Simulation summary

Q: What does DFT (LDA) give for the Vac(Se)⁰ defect in Ag₅Se in P-62m, hexagonal (in the silver-rich limit, using a cell of 36 atoms) (remark: doubtful: it includes the strain energy of another functional's geometry)?
A: The E_form is 1.66 eV.

Task: estimate the DFT-PBEsol result for the Ti(Au) defect (next to 9 Au and 3 Sn) in zeta′-Au₅Sn (site fraction 1/20).
Answer: a-axis lattice constant 5.086 Å, cell parameter along the c axis 14.33 Å, average of the 12 shortest interatomic distances from the doping site 2.896 Å and volume change per atom -0.213 %